Simulation summary

Within DFT-PBEsol, a slab cut parallel to the (100) plane of Li₅CuO₄ (thickness ≈ 10 Å, indices referred to the ordered cell) is found to have a lattice constant a of 4.855 Å, a lattice constant b of 5.502 Å, a mean distance to the nearest neighbour of 1.877 Å and a height between the outermost atoms of 8.508 Å.
A neutral P vacancy (next to 4 In) in In7AlP4As4 (Cmm2) (32-atom cell) was studied in DFT-PBEsol (remark: doubtful), where its net spin moment of the cell equals 0.329 μB and its largest spin moment on one atom equals 0.029 μB.
Zn substituting for Ni (site 3 of 4) in Ni4Cu3Al7 (Amm2) (12.5% Zn) was studied in DFT (LDA), where its density of states within about 0.4 eV of the Fermi level equals 0.285 states/eV per atom.
Within SevenNet-0 (machine-learned potential), SrCa2LaNi8 (R3m) is found to have a formation energy of -0.18 eV/atom.